First-principles data

Task: estimate the DFT-PBEsol result for rutile TiO2 with 2 Ga for Ti and 1 O vacancy in 8 formula units (lowest arrangement found, (110) film at +2% biaxial strain, space group P1) (remark: not checked against measurements; for one orientation of the dopants).
Answer: softest optical mode frequency at Γ (23 atoms per cell, LO-TO splitting not included) 82 cm^-1 and maximum zone-center optical frequency ω_max for the 23-atom cell excluding LO-TO splitting 817 cm^-1

Q: What does DFT-PBEsol give for a rutile cell of 8 TiO2 formula units in which 2 Ga and 2 Ta occupy Ti sites (lowest in energy of the arrangements tried, relaxed to σij = 0, Cm space group) (remark: not checked against measurements)?
A: The softest optical mode frequency at Γ (24 atoms per cell, LO-TO splitting not included) is 27 cm^-1 and the maximum zone-center optical frequency ω_max for the 24-atom cell excluding LO-TO splitting is 849 cm^-1.

Q: What does DFT-PBEsol give for perovskite-type SrTiO3 in which zirconium replaces 1 of the titanium atoms in 4 formula units (P1 phase, (111) film, biaxial strain of +2%) (remark: not checked against measurements; for one orientation of the dopants)?
A: The softest optical mode frequency at Γ (20 atoms per cell, LO-TO splitting not included) is 36 cm^-1 and the maximum zone-center optical frequency ω_max for the 20-atom cell excluding LO-TO splitting is 793 cm^-1.

Q: What does DFT-PBEsol give for perovskite-type SrTiO3 in which barium replaces 1 of the strontium atoms in 4 formula units (Pm phase under (110) epitaxial strain of +2%) (remark: not checked against measurements; for one orientation of the dopants)?
A: The softest optical mode frequency at Γ (20 atoms per cell, LO-TO splitting not included) is 45 cm^-1 and the maximum zone-center optical frequency ω_max for the 20-atom cell excluding LO-TO splitting is 795 cm^-1.